Simulation summary

[DFT-r2SCAN] YGaS2 (space group R-3m): ρ_calc = 3.86 g/cm³, decomposition energy ΔEd (compound minus competing phases) = 176 meV/atom, cohesive energy of the solid = 4.74 eV/atom
[r²SCAN+rVV10] MgCd3Sb8Si2Br16 (space group P3m1): calculated E_gap = 1.10 eV
[DFT-r2SCAN] TiAg2Al2 (space group Cmmm): mean atomic volume = 16.3 Å^3/atom
[r²SCAN+rVV10] AlTe (aluminium monotelluride) (space group P2/m), (001) face: E_vac − E_VBM = 5.04 eV